Simulation summary

Ta5Ni (C2/m)
functional: DFT (r2SCAN)
mean distance from the Ni site to its 8 nearest neighbours: 2.759 Å